Calculated properties

Calculations on GdIn15Ge8Te48 (P1, triclinic) with r²SCAN+rVV10 yield a G of 13 GPa and an E of 32 GPa.

With r²SCAN+rVV10, we obtain for Zr15Zn2AlSb2 (R-3m) a G of 50 GPa and an E of 130 GPa.